Simulation summary

crystal & case & functional & remark & transition level above valence band of 4H-SiC (+2/+1) [eV] & transition level above valence band of 4H-SiC (+1/0) [eV] & transition level above valence band of 4H-SiC (0/-1) [eV] \\
\hline
carbon interstitial near the interface of nitrided SiO$_2$ on polar 4H-SiC surfaces & 5.4 Å into the 4H-SiC from interface 2, the C face, (000-1), of 4H-SiC against nitrided SiO2, bonded to 1 C + 2 Si at charge +2, bonded to 4 Si at charge -2 & r²SCAN & one site in one model; the same calculation in HSE06 missed its lab check & 0.42 & 1.11 & 2.39 \\